Simulation summary

ωB97X-D3(BJ) gives the transition state of the gas-phase reaction WCl5 + Si(OCH3)(OSiH3)3 → W(OSi(OSiH3)3)Cl4 + CH3Cl (doublet path, step 1 of 2; second reactant: a molecular model of a methoxy group; surface modeled: silica) a d(C–Cl) for the bond formed by the reaction of 3.47 Å and a MBO(C–Cl) for the bond formed during the reaction of 0.00.

ωB97X-D3(BJ) gives the transition state for the gas-phase reaction of SiCl3(CH2CH2CH3) with Si(OCH3)(OSiH3)3 to give Si(OSiH3)3(OSiCl2(CH2CH2CH3)) and CH3Cl (singlet path; second reactant: a molecular model of a methoxy group; surface modeled: silica) a distance between the C and Cl atoms of the bond being made of 2.61 Å and a Mayer bond order between the bond-forming C and Cl atoms of 0.40.

ωB97X-D3(BJ) predicts that the reactant complex for HfCl4 + Si(OCH3)(OSiH3)3 → Hf(OSi(OSiH3)3)Cl3 + CH3Cl in the gas phase (singlet; second reactant: a molecular model of a methoxy group; surface modeled: silica) has a d(C–Cl) for the bond formed by the reaction of 3.43 Å and a MBO(C–Cl) for the bond formed during the reaction of 0.00.